Simulation summary

Task: estimate the r2SCAN+rVV10 result for orthorhombic cesium rubidium gold selenide CsRbAu2Se2 (Amm2).
Answer: electron effective mass m* 0.42 m₀

Q: What does r²SCAN give for Cs2Al2Si3O10 (Fdd2)?
A: The electron effective mass m* is 0.46 m₀.

Task: estimate the r²SCAN result for tetragonal Pd4Pt4Ga intermetallic (I4/mmm).
Answer: shear modulus μ 57.2 GPa, elastic modulus (E) 158 GPa, Poisson coefficient 0.38, theoretical density 15.8 g/cc, bulk modulus (K) 221 GPa and universal anisotropy factor AU 1.0

Task: estimate the r²SCAN result for Na2Mn2VSe4 (C2/m).
Answer: m*h,b 2.6 m₀ and hole effective mass at 2° from the c axis 18 m₀

Task: estimate the r2SCAN+rVV10 result for needle-like strontium hafnium selenide (Pnma).
Answer: first-neighbor distance r(Hf–Se) 2.56 Å and first-neighbor distance r(Sr–Se) 3.17 Å

Q: What does r2SCAN+rVV10 shifted to the HSE06 gap give for triclinic calcium silver chloride CaAg3Cl6 (P-1)?
A: The refractive index in the long-wavelength limit is 2.99, the electronic dielectric constant is 8.93, the real refractive index (589 nm) is 1.57, the static electronic birefringence is 1.962, the birefringence Δn at 589 nm is 0.627 and the photon energy hν at the 1 per micron onset of direct absorption is 0.80 eV.

Q: What does r2SCAN+U give for Na4NiCo3O8 (R-3m)?
A: The magnetisation μ0M is 0.077 T and the electron spin polarisation at εF is 100 %.

Task: estimate the HSE06 result for trigonal bismuth scandium sulfide BiScS2 (P3m1).
Answer: calculated band gap with SOC 0.00 eV

Q: What does r²SCAN give for trigonal SrVSeO6 (P-31c)?
A: The V 3d orbital occupancy per atom is 2.9, the barycentre of the filled part of the V 3d band referenced to the valence band edge Ev is -3.68 eV, the Se 4p orbital occupancy per atom is 1.4, the barycentre of the filled part of the Se 4p band referenced to the valence band edge Ev is -7.81 eV, the O 2p orbital occupancy per atom is 4.8 and the barycentre of the filled part of the O 2p band referenced to the valence band edge Ev is -4.03 eV.

Q: What does r²SCAN give for orthorhombic Ca4Cu3Ag intermetallic (Pmm2)?
A: The spectral width of the indefinite-permittivity range is 0.00 eV and the average interband contribution to Im(ε) in the 800–2500 nm range is 26.

Task: estimate the r2SCAN+SOC result for monoclinic CeO(SeO4) (C2/c).
Answer: spin splitting ΔEVB 0.00 meV, spin-splitting parameter α of the valence band 0.00 eV Å, CB spin splitting 0.00 meV and spin-splitting coefficient αCB 0.00 eV Å

Task: estimate the r²SCAN result for tetragonal HfPd14Zn intermetallic (P4/mmm).
Answer: abs. cross section per particle volume (small sphere in water, 400–700 nm) 16 μm²/μm³ and abs. cross section per particle volume (small sphere in water, 700–1350 nm) 3.9 μm²/μm³